Q: What does DFT (PBEsol) give for Ta3Al3C5 (#194)?
A: The volume per atom is 11 Å³/atom.

Task: estimate the vdW-DF-C09 result for Sr2HfSnO6 (P4/mmm).
Answer: volume per atom 14 Å³/atom

Q: What does MACE-MPA-0 (machine-learned potential) give for NiPdSi2 (#31)?
A: The volume per atom is 13 Å³/atom.

Q: What does MACE-MPA-0 (machine-learned potential) give for Ba2ZrPbO6 (#225)?
A: The volume per atom is 16 Å³/atom.